In4Al2P3As3 [Pmm2], S substituting for P (site 2 of 3), 1 in 6 / LDA (remark: doubtful: it includes the strain energy of another functional's geometry) / substitution energy: 0.0 eV
MgCoCrS4 [Imma], P substituting for S (next to 2 Co, 1 Cr and 1 Mg), 1 in 16 / TM (remark: doubtful: it includes the strain energy of another functional's geometry) / substitution energy: 1.8 eV
Zr8Au [I4/mmm], (100) surface, 19.1 Å film / BEEF-vdW / theoretical band gap: 0.0 eV
BaTa$_{2}$O$_{6}$(010) [C2/m], 7.8 Å film / HSE / mean distance to the nearest neighbour: 1.939 Å / distance between the film's outermost nuclei: 6.380 Å / shortest distance between two atoms: 1.788 Å